Computed values

HSE06 gives LiFeBr2I2 (C2) a largest atomic spin magnetic moment of 3.961 μB.
r2SCAN+D3(BJ) predicts that orthorhombic MoAu2 (Immm) has an electronic density of states near the Fermi level (within about 0.2 eV) of 1.142 states/eV per atom and a ⟨vF⟩ of 2.927 10⁵ m/s.